Simulation summary

We ran PBEsol on a Cr dopant on a Ni site (Cr_Ni) in trirutile-type NiTa2O6 (1 in 4) (remark: doubtful) and found that its maximum spin magnetic moment on a single atom is 2.494 μ_B.
We ran PBEsol on orthorhombic TaW2Mo(010) surface (Imm2) (9.0 Å film) and found that its work function φ is 4.77 eV.